Calculated properties

LAK ΔSCF on r2SCAN geometries gives a Zn atom (neighbours O at 1.89, 1.96 and 2.02 Å; H at 1.68 Å; nearest metal Zn at 2.73 Å; 1.68 Å from the defect) at an O vacancy holding one H (charge +1; as H on metal; the missing O was bonded to 1 In and 3 Zn; nearest metals Zn at 1.7 Å, In at 1.9 Å, Zn at 2.2 Å, Zn at 2.7 Å and In at 3.3 Å) in amorphous In-Zn oxide (In:Zn = 1:2) (remark: not checked against measurements; a learned potential made the glass; without the cell's charged background, about 0.2 eV higher per unit of positive charge) a core-electron binding energy shift ΔCEBE of Zn 2p from the Zn mean in the defect-free film of 0.61 eV.

GGA-PBEsol gives the band of the antisymmetric C-H stretch of CH3 bonded to N (10 modes per cell) at the reacting site after the step Ti(NMe2)4 → Ti(NMe2)3* + NMe2* on clean Ru(0001) (1.0 nm² surface cell) (remark: such values missed their lab check in r2SCAN+rVV10; the product may have lower forms) an intensity-weighted harmonic frequency ΣI_iω_i/ΣI_i of 2903 cm-1.